Computed values

Rh adatom at a close-packed Au(100) step by r2SCAN+rVV10 (remark: this method missed its lab check on metal adatoms; functionals disagree on its spin; one such structure, met by chance) => adsorption energy referenced to the free atom, for the incorporated or reconstructed state -4.527 eV
single Nb atom adsorbed on Al(100) by r2SCAN+rVV10 (remark: this method missed its lab check on metal adatoms; probably depends on the cell's size; functionals disagree on its spin; one such structure, met by chance) => adsorption energy referenced to the free atom, for the incorporated or reconstructed state -6.643 eV